Simulation summary

Calculations on an m-ZrO2 (010) slab in vacuum (P21/c, 6 cation layers) (with 2 HF taken up on each face per 27 Å² cell) with r²SCAN+rVV10 (remark: not checked against measurements) yield a mean cation Bader charge in cation layer 1 (counted from the surface, mean of both faces) of 2.73 e, a mean cation Bader charge in cation layer 2 (counted from the surface, mean of both faces) of 2.67 e and a mean cation Bader charge in cation layer 3 (counted from the surface, mean of both faces) of 2.67 e.
Calculations on a free-standing (101)-oriented anatase TiO2 film (I41/amd, 3 cation layers thick) (bare) with r²SCAN+rVV10 (remark: not checked against measurements) yield a mean cation Bader charge in cation layer 1 (counted from the surface, mean of both faces) of 2.30 e and a mean cation Bader charge in cation layer 2 (counted from the surface, mean of both faces) of 2.35 e.